Simulation summary

Formula; System; Functional; Remark; Reaction energy (from the separated reactants to the adsorbed products) [eV]
amorphous SiO2 film surface with an areal OH density of 4.1/nm²; "reaction O-H* + Ru(cymene)(chd) → O-Ru(chd)(cymene·H)* (Ru(cymene)(chd) = (1,3-cyclohexadiene)(p-cymene)ruthenium) at a full inhibitor layer of acetic acid (bound by AcOH + OH* → C2H3O2* + H2O; 3.4 per nm²), less one molecule per cell,, 1.45 nm² supercell"; ωB97M-V//r2SCAN+rVV10; "not checked against measurements; one patch of a glass that a learned potential made; the slab has a lower form"; 0.08